r2SCAN+rVV10 run on Bi2Pr4Sn(310) slab (I-42d) finished: surface energy per unit area = 1.01 J m⁻²
GGA-PBEsol run on In4S8Sb(201) slab (Cm) (remark: perhaps lowered by a distortion) finished: surface energy per unit area = 0.16 J m⁻²
r²SCAN run on Al2B2Mn3(001) slab (P2/m) finished: surface energy per unit area = 1.93 J m⁻²
r²SCAN run on GaO6Sm3(221) slab (Cmc2_1) (remark: may be polar) finished: surface energy per unit area = 1.21 J m⁻²
r2SCAN+rVV10 run on chalcopyrite In0.5Ga0.5P(101) slab finished: surface energy per unit area = 1.16 J m⁻²
r²SCAN run on Mo3Nb4Ti(112) slab (Pmmm) finished: surface energy per unit area = 2.50 J m⁻²
r2SCAN+rVV10 run on ordered In0.75Ga0.25Sb(102) slab (I-42m) finished: surface energy per unit area = 0.58 J m⁻²
r2SCAN+rVV10 run on Cd3AsCl3 (Pnma), (011) surface finished: surface energy per unit area = 0.46 J m⁻²
r2SCAN+U run on Mn3O6Te(11-23) slab (R-3) (remark: may be polar) finished: surface energy per unit area = 0.95 J m⁻²
r2SCAN+U run on monoclinic AsFeO4(11-2) slab (remark: perhaps lowered by a distortion) finished: surface energy per unit area = 0.76 J m⁻²
r2SCAN+rVV10 run on beta-CrHgO4(111) slab, nonmagnetic calculation finished: surface energy per unit area = 0.49 J m⁻²
r²SCAN run on CsAs3O8 (P-3), (10-10) surface finished: surface energy per unit area = 0.48 J m⁻²
r²SCAN run on ScHf3N2 (P-3m1), (10-12) surface finished: surface energy per unit area = 2.11 J m⁻²
r²SCAN run on ordered Hf0.75Zr2.25O(10-10) slab (R32) finished: surface energy per unit area = 1.98 J m⁻²
r2SCAN+rVV10 run on BaKPSe4(011) slab (Pnma) finished: surface energy per unit area = 0.28 J m⁻²
r²SCAN run on H6MnSc2(331) slab (Fm-3m) finished: surface energy per unit area = 1.10 J m⁻²